CrSiPO (space group No. 129) was studied in r²SCAN, where its average atomic basin volume of chromium from Bader analysis equals 12.1 Å3, its average atomic basin volume of silicon from Bader analysis equals 13.8 Å3, its average atomic basin volume of phosphorus from Bader analysis equals 25.0 Å3 and its average atomic basin volume of oxygen from Bader analysis equals 14.2 Å3.

Within r²SCAN, the Ba-Pd-Ag compound Ba<sub>3</sub>Pd<sub>2</sub>Ag (space group No. 167) is found to have an absolute value of the nuclear quadrupole coupling constant of palladium of 228 MHz, a max. NQR freq. (Pd) of 68.5 MHz, an electric field gradient V<sub>zz</sub> at Ag of -18.2 ×10²¹ V/m² and a η<sub>Q</sub>(Ag) of 0.00.